First-principles data

Task: estimate the r2SCAN + spin-orbit coupling + a Boltzmann size-effect model result for alpha′-Ag3In [Pm-3m] (averaged over orientations, single crystal with fully diffuse surfaces) (remark: not checked against measurements; its bulk resistivity comes from a calculation that missed its lab check).
Answer: thin-film resistivity at 295 K (5 nm thick) 14.4 μΩ cm, thin-film resistivity at 295 K (10 nm thick) 10.3 μΩ cm, thin-film resistivity at 295 K (20 nm thick) 8.03 μΩ cm and thin-film resistivity at 295 K (50 nm thick) 6.62 μΩ cm